First-principles data

1. Ga-on-Si substitutional defect near the amorphous SiO₂/amorphous InGaZnO₄ heterointerface, 4-coordinated site (all O) in amorphous SiO₂, 1.9 Å away from interface 1: TASK (remark: one site in one model; shallow levels aren't counted) q(E_F = E_VBM), a-InGaZnO₄ 0.00 e, thermodynamically stable charge state for E_F at the a-InGaZnO₄ CBM -1 e